Q: What does DFT (PBEsol) give for Zr migration along the Σ9 (221)[1$\bar{1}$0] symmetrical tilt grain boundary in fcc Cu (remark: the same calculation in r2SCAN missed its lab check)?
A: The energy barrier for migration along [1$\bar{1}$0] of the pair formed by Zr on a Cu site and a Cu vacancy is 0.99 eV and the migration energy of the Zr interstitial or interstitialcy along [11$\bar{4}$] is 1.13 eV.